{"formula": "a 5-layer stack of MoSe2 in AbA CaC AbA CaC AbA stacking", "case": "sites lettered from the bottom, anions in capitals", "xc": "r2SCAN+rVV10", "remark": "not checked against measurements", "interlayer binding energy (per interface) [meV/Å²]": 21.73}
{"formula": "α-In₂Se₃/α-In₂Se₃ bilayer (top layer fourfold side down, bottom layer fourfold side up) undergoing interlayer translation from AcBbA BcCaB to AcBbA CaAbC", "case": "with -4% biaxial strain applied, stacking notation starts at the bottom, capitals mark anions", "xc": "rev-vdW-DF2", "remark": "not checked against measurements; a layer's own planes slip at some shifts, so it may keep its form only by symmetry; sensitive to the choice of valence shells", "interlayer binding energy [meV/Å²]": 16.21, "peak interlayer shear stress [MPa]": 270}
{"formula": "antiparallel bilayer SnSe₂ sliding from AbC AcB to AbC BaC stacking", "case": "with -4% biaxial strain applied, stacking notation starts at the bottom, capitals mark anions", "xc": "rev-vdW-DF2", "remark": "not checked against measurements; sensitive to the choice of valence shells", "interlayer binding energy [meV/Å²]": 18.81, "sliding barrier [meV per unit cell]": 18.31, "sliding barrier per area [meV/Å²]": 1.557, "peak interlayer shear stress [MPa]": 369}
{"formula": "a 3-layer stack of MoS2 in AbA CaC AcA stacking", "case": "sites lettered from the bottom, anions in capitals", "xc": "DFT-LDA", "remark": "not checked against measurements; the LDA lacks long-range dispersion", "interlayer binding energy (per interface) [meV/Å²]": 12.82}
{"formula": "a bilayer of MoSSe (S-Mo-Se from the bottom) on WSe2 sliding from AbA BcB to AbA CaC stacking", "case": "sites lettered from the bottom, anions in capitals, strained to a common lattice", "xc": "DFT-LDA", "remark": "not checked against measurements; the LDA lacks long-range dispersion", "interlayer binding energy (in AbA BcB stacking) [meV/Å²]": 13.91}
{"formula": "5-layer stack of WS2 in AbA BcB CaC BcB AbA stacking", "case": "stacking written from the bottom layer up, anion sites capitalized", "xc": "r2SCAN+rVV10", "remark": "not checked against measurements", "interlayer binding energy (per interface) [meV/Å²]": 22.32}
{"formula": "4-layer stack of InSe in AbbA CaaC AccA CbbC stacking", "case": "stacking written from the bottom layer up, anion sites capitalized", "xc": "r2SCAN+rVV10", "remark": "not checked against measurements", "interlayer binding energy (per interface) [meV/Å²]": 14.86, "electrostatic potential step (vacuum above minus below) [mV]": 0.0, "out-of-plane 2D polarization (positive upward) [pC/m]": 0.000}
{"formula": "bilayer of WSSe (Se-W-S from the bottom) on MoSSe (S-Mo-Se from the bottom) sliding from AbA BaB to AbA CbC stacking", "case": "stacking sequence read from the bottom up, capital letters denote anions, lattice-matched by strain", "xc": "DFT-LDA", "remark": "not checked against measurements; the LDA lacks long-range dispersion", "interlayer binding energy (in AbA BaB stacking) [meV/Å²]": 13.58}
{"formula": "parallel-stacked bilayer BN sliding from the Ab Bc to the Ab Ca configuration", "case": "stacking written from the bottom layer up, anion sites capitalized", "xc": "optB86b-vdW", "remark": "not checked against measurements; sensitive to the choice of valence shells", "interlayer binding energy [meV/Å²]": 24.11, "sliding barrier [meV per unit cell]": 4.41, "sliding barrier per area [meV/Å²]": 0.808, "peak interlayer shear stress [MPa]": 278}
{"formula": "antiparallel bilayer of boron phosphide on MoS2 sliding from AbA Ba to AbA Cb stacking", "case": "stacking sequence read from the bottom up, capital letters denote anions, lattice-matched by strain", "xc": "rev-vdW-DF2", "remark": "not checked against measurements; sensitive to the choice of valence shells", "interlayer binding energy (in AbA Cb stacking) [meV/Å²]": 22.98, "sliding barrier (out of AbA Cb stacking) [meV per unit cell]": 28.87, "sliding barrier per area (out of AbA Cb stacking) [meV/Å²]": 3.281, "sliding barrier (out of AbA Ba stacking) [meV per unit cell]": 0.32, "peak interlayer shear stress (out of AbA Cb stacking) [MPa]": 607}
{"formula": "5-layer stack of GaS in AbbA CaaC AbbA CaaC AbbA stacking", "case": "stacking written from the bottom layer up, anion sites capitalized", "xc": "r2SCAN+rVV10", "remark": "not checked against measurements", "interlayer binding energy (per interface) [meV/Å²]": 15.60, "electrostatic potential step (vacuum above minus below) [mV]": 0.0, "out-of-plane 2D polarization (positive upward) [pC/m]": 0.000}
{"formula": "single-layer BN stacked on polar single-layer In₂Te₃ with the α-In₂Se₃ structure", "case": "√3×√3 on 1×1 cells, rotated by 30°, the polar layer strained to fit, the polar layer's dipole away from BN, which lies on its sixfold side", "xc": "optB86b-vdW", "remark": "not checked against measurements", "interlayer binding energy [meV/Å²]": 17.04, "interlayer spacing between the facing atomic planes [Å]": 3.550, "electrostatic potential step (vacuum above minus below) [V]": -0.605}
{"formula": "stack of α-In2Se3-type Ga2Se3 (fourfold side up), α-In2Se3-type Ga2Se3 (fourfold side down) and α-In2Se3-type Ga2Se3 (fourfold side down) (bottom to top) in AcBbA BcCaB CaAbC stacking", "case": "stacking written from the bottom layer up, anion sites capitalized", "xc": "DFT-LDA", "remark": "not checked against measurements; rough, as the gap is nearly or fully closed; the LDA lacks long-range dispersion", "interlayer binding energy (per interface) [meV/Å²]": 9.81}
{"formula": "a parallel bilayer of H-MoTe2 sliding from AbA BcB to AbA CaC stacking", "case": "at +1% biaxial strain, sites lettered from the bottom, anions in capitals", "xc": "optB86b-vdW", "remark": "not checked against measurements; sensitive to the choice of valence shells", "interlayer binding energy [meV/Å²]": 24.63, "sliding barrier [meV per unit cell]": 23.38, "sliding barrier per area [meV/Å²]": 2.138, "peak interlayer shear stress [MPa]": 529}
{"formula": "antiparallel bilayer of GaS on H-MoTe2 sliding from AbA BaaB to AbA CbbC stacking", "case": "stacking sequence read from the bottom up, capital letters denote anions, lattice-matched by strain", "xc": "rev-vdW-DF2", "remark": "not checked against measurements; sensitive to the choice of valence shells", "interlayer binding energy (in AbA BaaB stacking) [meV/Å²]": 18.66, "sliding barrier (out of AbA BaaB stacking) [meV per unit cell]": 20.72, "sliding barrier per area (out of AbA BaaB stacking) [meV/Å²]": 1.886, "sliding barrier (out of AbA CbbC stacking) [meV per unit cell]": 8.28, "peak interlayer shear stress (out of AbA BaaB stacking) [MPa]": 397}
{"formula": "AbA-BcB-AbA-stacked 3-layer WSe₂", "case": "stacking written from the bottom layer up, anion sites capitalized", "xc": "r2SCAN+rVV10", "remark": "not checked against measurements", "interlayer binding energy (per interface) [meV/Å²]": 21.64}
{"formula": "an antiparallel bilayer of ZrSe2 sliding from AbC AcB to AbC BaC stacking", "case": "at -2% biaxial strain, sites lettered from the bottom, anions in capitals", "xc": "optB86b-vdW", "remark": "not checked against measurements; rough, as the gap is nearly or fully closed; sensitive to the choice of valence shells", "interlayer binding energy [meV/Å²]": 22.54, "sliding barrier [meV per unit cell]": 12.52, "sliding barrier per area [meV/Å²]": 1.063, "peak interlayer shear stress [MPa]": 250}
{"formula": "monolayer SnS2 on a polar monolayer of α-In2Se3-type Ga2S3", "case": "1×1 on 1×1 cells, the polar layer strained to fit, the polar layer's dipole towards SnS2, which lies on its fourfold side", "xc": "optB86b-vdW", "remark": "not checked against measurements", "interlayer binding energy [meV/Å²]": 19.61, "interlayer spacing between the facing atomic planes [Å]": 3.010, "electrostatic potential step (vacuum above minus below) [V]": 1.288}
{"formula": "a parallel bilayer of PtSe2 sliding from AbC AbC to AbC BcA stacking", "case": "sites lettered from the bottom, anions in capitals", "xc": "rev-vdW-DF2", "remark": "not checked against measurements; sensitive to the choice of valence shells", "interlayer binding energy (in AbC AbC stacking) [meV/Å²]": 23.53, "sliding barrier (out of AbC AbC stacking) [meV per unit cell]": 62.15, "sliding barrier per area (out of AbC AbC stacking) [meV/Å²]": 5.206, "sliding barrier (out of AbC BcA stacking) [meV per unit cell]": 7.63, "peak interlayer shear stress (out of AbC AbC stacking) [MPa]": 1173}
{"formula": "an antiparallel bilayer of GaSe-type AlS on H-MoTe2 sliding from AbA BaaB to AbA CbbC stacking", "case": "sites lettered from the bottom, anions in capitals, strained to a common lattice", "xc": "rev-vdW-DF2", "remark": "not checked against measurements; sensitive to the choice of valence shells", "interlayer binding energy (in AbA BaaB stacking) [meV/Å²]": 18.96, "sliding barrier (out of AbA BaaB stacking) [meV per unit cell]": 20.63, "sliding barrier per area (out of AbA BaaB stacking) [meV/Å²]": 1.896, "sliding barrier (out of AbA CbbC stacking) [meV per unit cell]": 6.49, "peak interlayer shear stress (out of AbA BaaB stacking) [MPa]": 391}
{"formula": "monolayer SnSe2 on a polar monolayer of α-In2Se3-type Ga2Se3", "case": "1×1 on 1×1 cells, the polar layer strained to fit, the polar layer's dipole towards SnSe2, which lies on its fourfold side", "xc": "r2SCAN+rVV10", "remark": "not checked against measurements; rough, as the gap is nearly or fully closed", "interlayer binding energy [meV/Å²]": 15.81, "interlayer spacing between the facing atomic planes [Å]": 3.190, "electron transfer from the polar layer to SnSe2 [×10¹² cm⁻²]": 2.84}
{"formula": "monolayer HfS2 on a polar monolayer of α-In2Se3-type Ga2S3", "case": "1×1 on 1×1 cells, the polar layer strained to fit, the polar layer's dipole away from HfS2, which lies on its sixfold side", "xc": "r2SCAN+rVV10", "remark": "not checked against measurements", "interlayer binding energy [meV/Å²]": 17.11, "interlayer spacing between the facing atomic planes [Å]": 3.050, "electrostatic potential step (vacuum above minus below) [V]": -1.544, "electron transfer from the polar layer to HfS2 [×10¹² cm⁻²]": -0.78}
{"formula": "bilayer of α-In2Se3-type In2S3 (fourfold side down) on α-In2Se3-type In2S3 (fourfold side up) sliding from AcBbA BcCaB to AcBbA CaAbC stacking", "case": "stacking written from the bottom layer up, anion sites capitalized", "xc": "DFT-LDA", "remark": "not checked against measurements; a layer's own planes slip at some shifts, so it may keep its form only by symmetry; the LDA lacks long-range dispersion", "interlayer binding energy [meV/Å²]": 9.38}
{"formula": "antiparallel bilayer SnS₂ sliding from AbC AcB to AbC BaC stacking", "case": "with -4% biaxial strain applied, stacking notation starts at the bottom, capitals mark anions", "xc": "optB86b-vdW", "remark": "not checked against measurements; sensitive to the choice of valence shells", "interlayer binding energy [meV/Å²]": 20.47, "sliding barrier [meV per unit cell]": 14.31, "sliding barrier per area [meV/Å²]": 1.332, "peak interlayer shear stress [MPa]": 331}
{"formula": "an antiparallel bilayer of PtS2 on H-MoTe2 sliding from AbA BaC to AbA CbA stacking", "case": "sites lettered from the bottom, anions in capitals, strained to a common lattice", "xc": "optB86b-vdW", "remark": "not checked against measurements; sensitive to the choice of valence shells", "interlayer binding energy (in AbA BaC stacking) [meV/Å²]": 24.15, "sliding barrier (out of AbA BaC stacking) [meV per unit cell]": 25.65, "sliding barrier per area (out of AbA BaC stacking) [meV/Å²]": 2.375, "sliding barrier (out of AbA CbA stacking) [meV per unit cell]": 16.59, "peak interlayer shear stress (out of AbA BaC stacking) [MPa]": 519}
{"formula": "monolayer MoS2 on a polar monolayer of α-In2Se3", "case": "√7×√7 on 2×2 cells, rotated by 19°, the polar layer strained to fit, the polar layer's dipole towards MoS2, which lies on its fourfold side", "xc": "rev-vdW-DF2", "remark": "not checked against measurements", "interlayer binding energy [meV/Å²]": 14.81, "interlayer spacing between the facing atomic planes [Å]": 3.290, "electrostatic potential step (vacuum above minus below) [V]": 1.047}
{"formula": "antiparallel bilayer of MoSi2N4 sliding from AbBcBbA BaAcAaB to AbBcBbA CbBaBbC stacking", "case": "stacking written from the bottom layer up, anion sites capitalized", "xc": "DFT-LDA", "remark": "not checked against measurements; the LDA lacks long-range dispersion", "interlayer binding energy (in AbBcBbA BaAcAaB stacking) [meV/Å²]": 11.87}
{"formula": "monolayer ZrS2 on a polar monolayer of α-In2Se3-type Ga2Se3", "case": "1×1 on 1×1 cells, the polar layer strained to fit, the polar layer's dipole towards ZrS2, which lies on its fourfold side", "xc": "optB86b-vdW", "remark": "not checked against measurements; rough, as the gap is nearly or fully closed", "interlayer binding energy [meV/Å²]": 23.25, "interlayer spacing between the facing atomic planes [Å]": 3.000}
{"formula": "MoSe₂/WSe₂/MoSe₂ trilayer with AbA BaB AbA stacking", "case": "stacking sequence read from the bottom up, capital letters denote anions, lattice-matched by strain", "xc": "DFT-LDA", "remark": "not checked against measurements; the LDA lacks long-range dispersion", "interlayer binding energy (per interface) [meV/Å²]": 13.51}
{"formula": "monolayer SnS2 on a polar monolayer of α-In2Se3-type Ga2Se3", "case": "1×1 on 1×1 cells, the polar layer strained to fit, the polar layer's dipole away from SnS2, which lies on its sixfold side", "xc": "r2SCAN+rVV10", "remark": "not checked against measurements", "interlayer binding energy [meV/Å²]": 16.47, "interlayer spacing between the facing atomic planes [Å]": 3.150, "electron transfer from the polar layer to SnS2 [×10¹² cm⁻²]": 1.73}
{"formula": "single-layer GaS stacked on polar single-layer Ga₂S₃ with the α-In₂Se₃ structure", "case": "1×1/1×1 stacking, polar layer strained to match, polarization pointing toward GaS on its tetrahedral side", "xc": "rev-vdW-DF2", "remark": "not checked against measurements", "interlayer binding energy [meV/Å²]": 15.99, "interlayer spacing between the facing atomic planes [Å]": 3.120, "electrostatic potential step (vacuum above minus below) [V]": 1.417}
{"formula": "AbA CaC AcA-stacked WS₂/MoS₂/WS₂ heterotrilayer (bottom layer first)", "case": "stacking sequence read from the bottom up, capital letters denote anions, lattice-matched by strain", "xc": "DFT-LDA", "remark": "not checked against measurements; the LDA lacks long-range dispersion", "interlayer binding energy (per interface) [meV/Å²]": 12.63}